Computed values

formula  system  theory  remark  thermodynamically stable charge state with Fermi level at the valence band edge of β-Ga₂O₃ [e]  preferred charge state for Fermi level at CBM (β-Ga₂O₃) [e]
an O vacancy near the interface of amorphous SiO2 on β-Ga2O3(010)  2.4 Å into the β-Ga2O3 from interface 1, at a site bonded to 4 Ga  HSE06 hybrid DFT  one site in one model; shallow levels aren't counted  2  0.00